When the (110) surface plane of PtLaAs in #109 (7.4 Å thick film) is calculated with WC (remark: doubtful: it includes the strain energy of another functional's geometry), the surface energy is 1.18 J/m². When the (11-20) surface of Ba2MgSn6 in P-3m1 (10.4 Å film) is calculated with MACE-MPA-0 (machine-learned potential), the surface energy is 0.45 J/m². We ran DFT-PBEsol on the (100) surface plane of beta-zirconium monosilicide (7.5 Å thick film) and found that its surface energy is 2.53 J/m². When the (001) surface plane of IrLaGe in #198 (9.7 Å thick film) is calculated with hybrid DFT (HSE06) (remark: doubtful: it includes the strain energy of another functional's geometry), the surface energy is 1.34 J/m². When the (110) surface of MgAg2Zn in Fm-3m (9.0 Å film) is calculated with DFT-PBEsol, the surface energy is 1.01 J/m². When the (101) surface plane of Ti2Sr3O6 in #139 (7.6 Å thick film) is calculated with AM05 (remark: doubtful: it includes the strain energy of another functional's geometry), the surface energy is 1.03 J/m². When the (11-20) surface plane of PbMgSSe in #187 (10.0 Å thick film) is calculated with PET-OMat-S (machine-learned potential), the surface energy is 0.36 J/m². We ran DFT (r2SCAN) on the (11-20) surface plane of CuNiSr2P2 in #187 (4.0 Å thick film) and found that its surface energy is 1.01 J/m². We ran DFT (r2SCAN) on the (100) surface plane of Mo4Nb in #87 (7.1 Å thick film) and found that its surface energy is 3.27 J/m². We ran DFT-PBEsol on the (10-11) surface plane of Al2Cu3Pd4 in #164 (9.9 Å thick film) and found that its surface energy is 2.11 J/m². When the (10-10) surface plane of SnPtCa in #189 (19.1 Å thick film) is calculated with DFT (r2SCAN), the surface energy is 0.98 J/m². When the (100) surface plane of PdRb2SSe in #44 (5.6 Å thick film) is calculated with DFT-PBEsol, the surface energy is 0.71 J/m².